DFT results

P42/nmc tetragonal ZrO2, Mn on 9.38% of cation sites, compensating O vacancies on 4.69% of O sites, no applied stress, one SQS realization with cell contents Zr29Mn3O61 | r2SCAN+rVV10 (remark: an electronic state is unsure) | mean Born effective charge of Mn: 2.52 e | mean Born effective charge of Zr: 5.38 e | mean Born effective charge of O: -2.68 e
the gas-phase dissociation GeCl2(OH) → GeCl(OH) + Cl | B2GP-PLYP-D3(BJ)//ωB97X-D3(BJ) (remark: not checked against measurements) | bond dissociation energy at 0 K: 1.79 eV
gas-phase ligand-exchange reaction Si(OCH3)4 + Al(CH3)3 → Si(CH3)(OCH3)3 + Al(CH3O)(CH3)2 | ωB97M-V//ωB97X-D3(BJ) (remark: not checked against measurements) | activation enthalpy at 298 K (from separated reactants, singlet path): 19.4 kJ/mol
Si, indium on a lattice site, total spin moment of 1 μB in the 0 charge state and 0 μB in the -1 charge state | hybrid DFT (HSE06) (remark: depends on the cell's size; such values missed their lab check) | emission width at 0 K (electron capture at charge 0): 0.10 eV
a stack of amorphous ZrO2 between TiN(001) electrodes, interface 2 | LAK (remark: one small model of the interface; the same calculation in HSE06 failed its lab check on electron barriers) | hole barrier from the Fermi level to the oxide's VBM: 3.51 eV
solid Ga(PMe3)Cl3, hypothetical molecular crystal, P21/m, primitive cell containing 2 f.u., structure prototype: the Al analog | r2SCAN+rVV10//rev-vdW-DF2 (remark: the same calculation in rev-vdW-DF2 missed its lab check on differences between like compounds) | static sublimation energy (no vibrations): 123.1 kJ/mol | sublimation enthalpy at 298 K: 118.4 kJ/mol
a-In–Ga–Zn–O with cation ratio In:Ga:Zn = 1:1:4, metal with a share of the trapped electrons at an O vacancy (charge 0) | DFT (r2SCAN) (remark: such values missed their lab check; a learned potential made the glass; some sites include a lasting rearrangement of the glass) | size of the quadrupole coupling C_Q of ⁷¹Ga (mean over 8 sites where that is Ga): 18.0 MHz | size of the quadrupole coupling C_Q of ⁷¹Ga (lowest of 8 sites where that is Ga): 9.5 MHz | size of the quadrupole coupling C_Q of ⁷¹Ga (highest of 8 sites where that is Ga): 33.2 MHz | scatter (1σ) of the size of the quadrupole coupling C_Q of ⁷¹Ga (over 8 sites where that is Ga): 8.0 MHz
EtSH adsorbed on α-quartz SiO2(0001) with 9.7 geminal silanols per nm², coverage 0.70 × 10¹⁴ cm⁻², molecular state | rev-vdW-DF2//r2SCAN+rVV10 (remark: the same calculation in r2SCAN+rVV10 missed its lab check) | adsorption energy (negative if bound): -0.39 eV
baddeleyite-type HfO2, iron hopping between interstitial positions, path: the lowest for long-range travel within one plane, charge 0 | DFT (r2SCAN) (remark: not checked against measurements) | migration barrier: 2.36 eV | migration volume (positive if pressure raises the barrier): 6.8 Å³
Si at the [0001] Σ13 (31-40) symmetric tilt grain boundary in hcp Ru, one segregated atom for every 0.83 nm² of boundary | DFT (r2SCAN) (remark: this method missed its lab check) | segregation energy from a substitutional site in bulk Ru (negative if bound) (most stable site): -1.45 eV
B3 AlP, interstitial chlorine | DFT (r2SCAN) | distance from the Cl atom to its nearest neighbour, Al (charge +1): 2.17 Å
a-In–Ga–Zn–O with cation ratio In:Ga:Zn = 1:3:2, O atom (bonded to 2 Ga and 1 Zn at 1.81 to 2.02 Å), quenched, defect-free, sample ID 4 | LAK on r2SCAN geometries (remark: such values missed their lab check; a learned potential made the glass) | quadrupole coupling C_Q of ¹⁷O: 5.05 MHz